Calculated properties

| Crystal | Symmetry | Theory | Remark | Enthalpy of mixing ΔH_mix from the Pmm2 end members Al₄As₃Sb and Ga₄As₃Sb [meV atom⁻¹] |
|---|---|---|---|---|
| Al3GaAs3Sb | Pm | DFT-r2SCAN | - | 2.480 |
| AlGa₃As₃Sb | Pmm2, #25 | rSCAN | doubtful: it includes the strain energy of another functional's geometry | -7.414 |